Calculations on B2Al4AsSb5 (space group P3m1) with PBEsol yield a formation energy from the elements of 0.15 eV atom⁻¹.
With PBEsol, we obtain for ZrP2O6F2 (space group P-3m1) a calculated Eg of 4.19 eV.
Calculations on In6N2P3As (space group P3m1) with MACE-MPA-0 (machine-learned potential) yield a modulus of rigidity (Hill average) of 25.80 GPa, an isotropic Young's modulus in the Voigt–Reuss–Hill (VRH) scheme of 68.79 GPa, an elastic stiffness constant C11 of 106.2 GPa, an elastic stiffness constant C12 of 55.68 GPa, an elastic stiffness constant C13 of 42.95 GPa and an elastic stiffness constant C33 of 122.7 GPa.
Calculations on TaAg2In (space group P4mm) (at the lattice parameters of ZrAg2In) with r2SCAN yield a phonon resistivity ρph perpendicular to c at T = 300 K of 31.81 μΩ cm, a ρc (phonon-limited, 300 K) of 37.20 μΩ cm, a dimensionless electron–phonon coupling λel-ph of 0.611 and an electronic MFP λe (T = 300 K) of 4.909 nm.
Calculations on Y2Se3 (diyttrium triselenide) (space group C2/m) ((001) in-plane biaxial strain of -1.5%) with HSE06 yield a calculated min. direct gap of 2.561 eV, a strain energy Es of 3.792 meV/atom and a mean in-plane normal stress in the tension-positive convention of -1.434 GPa.
With PET-OMAD-S (machine-learned potential), we obtain for Be4CdS5 (space group I-4m2) (remark: without LO-TO splitting) a highest Γ-point phonon frequency of 630 1/cm.
With r2SCAN, we obtain for ZnGeAs2 (space group Pna21) a formation energy from the elements of -0.22 eV atom⁻¹. As measured, ZnGeAs2 (I-42d) has a formation enthalpy of -73.2 kJ/mol.
With PBEsol, we obtain for Hg2SiS4 (space group I-42m) a θD^el of 189.4 K.
With optB86b-vdW, we obtain for Ru3Ni2 (space group Cmmm) an average DOS within approximately ±0.2 eV of the Fermi level of 1.300 states/eV per atom.
With HISS, we obtain for Li2InAlS2Se2 (space group P1) an atomic volume of 22.6 Å3/atom.
With r2SCAN0, we obtain for Mg5ZnO6 (space group P4/mmm) a calculated min. direct gap of 6.777 eV.
Calculations on Hf2HgI2Br2 (space group C2/m) with r2SCAN+rVV10 yield a calculated Eg of 0.89 eV.
Calculations on XeF2 (space group I4/mmm) (at 4 GPa) with r2SCAN yield a calculated min. direct gap of 3.037 eV.
With PBEsol, we obtain for KPF6 (potassium hexafluorophosphate) (space group Fm-3m) a lowest zone-center optical phonon frequency (negative if imaginary) of -30.22 1/cm, an orientationally averaged electronic relative permittivity εr,∞ of 1.615, a n∞ (orientational average) of 1.271 and a signed birefringence (nε − nω) of 0.000.
With rVV10, we obtain for VCo3Al2 (space group P4/mmm) (remark: doubtful: it includes the strain energy of another functional's geometry) a formation energy from the elements of -0.45 eV atom⁻¹.
Calculations on ordered Cd0.8Mg0.2S0.8Se0.2 (space group R3m) with r2SCAN yield a calculated Eg of 1.36 eV.